At the PET-MAD-S 1.6+D3(BJ) (machine-learned potential) level, Al3In3P4As2 (Cm, No. 8) shows a polycrystalline P-wave velocity of 5.349 km s⁻¹, a polycrystalline transverse sound velocity of 2.946 km s⁻¹ and a θD from elastic constants of 341.4 K.
At the GGA-PBEsol level, the (1 0 0) face of TaWMo (Fmm2, No. 42) (7.9 Å slab) shows an average DOS within approximately ±0.2 eV of the Fermi level of 0.982 states/eV per atom.
At the GGA-PBEsol level, Al substituting for Pb in PbGe (F-43m) (25% Al) shows an a-axis lattice constant of 6.157 Å, an average bond length at the dopant site (4 nearest neighbors) of 2.521 Å and a ΔV/V (per-atom volumes) of -7.070 %.
According to GGA-PBEsol, Ta2Nb3WC6 (C2/m) has a volume per atom of 10.8 Å³/atom.